Calculated properties

triclinic GdO12Sc3Y2 (P1); r2SCAN; density ρ 5.18 g cm⁻³; energy relative to competing phases 62 meV per atom; cohesive energy 6.38 eV per atom